Calculated properties

Within r2SCAN+rVV10, InGa$_{4}$As$_{5}$ in P2$_{1}$, no. 4 is found to have a net spin moment of 0.00 μB per atom.
Ca2LaRu2O7 in Cmc21 was studied in r2SCAN+rVV10 (remark: the magnetic order is undecided), where its net spin moment equals 0.00 μB per atom.
Cs$_{2}$SnTeSe$_{2}$ in C2/m, no. 12 was studied in r2SCAN+rVV10, where its net spin moment equals 0.00 μB per atom.
LiSr$_{4}$Tl$_{12}$ in Im$\bar{3}$m, no. 229 was studied in r2SCAN meta-GGA, where its net spin moment equals 0.00 μB per atom.
Co$_{2}$Sn$_{13}$ in P$\bar{1}$, no. 2 was studied in r2SCAN meta-GGA, where its net spin moment equals 0.00 μB per atom.
Within r2SCANh, PoO2 in Fm-3m is found to have a net spin moment of 0.00 μB per atom.
Within r2SCAN+rVV10, Sr3PbTeSe3 in Pm-3m is found to have a net spin moment of 0.00 μB per atom.
Sc2Ru3RhAl4 in P4mm was studied in r2SCAN meta-GGA, where its net spin moment equals 0.00 μB per atom.
Ba$_{4}$Ga$_{6}$As$_{12}$Te in I$\bar{4}$3m, no. 217 was studied in r2SCAN+rVV10, where its net spin moment equals 0.00 μB per atom.
Within r2SCAN meta-GGA, Rb$_{2}$SnO$_{2}$ in P2$_{1}$2$_{1}$2$_{1}$, no. 19 is found to have a net spin moment of 0.00 μB per atom.
Within r2SCAN+U, CaFeTiSb$_{2}$(PO$_{4}$)$_{6}$ in R3, no. 146 (remark: the magnetic order is undecided) is found to have a net spin moment of 0.11 μB per atom.
La6Sc4Ga3Al2BO24 in I-42d was studied in HSE06 hybrid DFT, where its net spin moment equals 0.00 μB per atom.
Within r2SCAN meta-GGA, Pt$_{2}$Ag$_{2}$Hg$_{3}$ in I4/mmm, no. 139 is found to have a net spin moment of 0.00 μB per atom.
AcTaO$_{4}$ in Cmc2$_{1}$, no. 36 was studied in DFT (PBEsol), where its net spin moment equals 0.00 μB per atom.
Within r2SCAN+rVV10, CdBeS$_{2}$ in Pna2$_{1}$, no. 33 is found to have a net spin moment of 0.00 μB per atom.
Within r2SCAN meta-GGA, Ti3Hg2C2 in R-3m is found to have a net spin moment of 0.00 μB per atom.
Within r2SCAN meta-GGA, NaTi₃ReRu₂AlBi in I-4m2, no. 119 is found to have a net spin moment of 0.00 μB per atom.
Within r2SCAN meta-GGA, La$_{10}$Si$_{8}$O$_{3}$ in P6/mmm, no. 191 is found to have a net spin moment of 0.00 μB per atom.
Within r2SCAN meta-GGA, Ta$_{8}$MoN$_{15}$ in C2/m, no. 12 is found to have a net spin moment of 0.00 μB per atom.
K7LaIrTa7O24 in F222 was studied in r2SCAN meta-GGA, where its net spin moment equals 0.00 μB per atom.
Within r2SCAN+U+rVV10, nickel dichromate in Cmcm, no. 63 (remark: the magnetic order is undecided) is found to have a net spin moment of 0.00 μB per atom.
SrAl2Te2SeS in R3m was studied in r2SCAN meta-GGA, where its net spin moment equals 0.00 μB per atom.
Li$_{7}$CuGa$_{8}$S$_{16}$ in P$\bar{4}$, no. 81 was studied in r2SCAN+rVV10, where its net spin moment equals 0.00 μB per atom.
Within r2SCAN meta-GGA, Ba2IrTaO6 in Fm-3m is found to have a net spin moment of 0.00 μB per atom.
Zr$_{2}$N$_{3}$H$_{2}$ in R$\bar{3}$m, no. 166 was studied in r2SCAN+D4, where its net spin moment equals 0.00 μB per atom.
Within r2SCAN+rVV10, SnSb$_{2}$ in P$\bar{3}$m1, no. 164 is found to have a net spin moment of 0.00 μB per atom.
Within r2SCAN+U+rVV10, CoHPO$_{3}$·H$_{2}$O in Pc, no. 7 is found to have a net spin moment of 0.00 μB per atom.
TlBiTiO$_{4}$ in P2$_{1}$/c, no. 14 was studied in r2SCAN meta-GGA, where its net spin moment equals 0.00 μB per atom.
LaBi$_{6}$RuO$_{8}$(NO$_{3}$)$_{8}$ in Cm, no. 8 was studied in r2SCAN+rVV10, where its net spin moment equals 0.00 μB per atom.
Ag$_{4}$CdAl$_{3}$ in P3m1, no. 156 was studied in r2SCAN meta-GGA, where its net spin moment equals 0.00 μB per atom.
Within r2SCAN meta-GGA, La2ThScNi3Cu in Pmm2 is found to have a net spin moment of 0.00 μB per atom.
NaNi$_{2}$CoO$_{6}$ in P2/m, no. 10 was studied in r2SCAN+U+rVV10, where its net spin moment equals 0.00 μB per atom.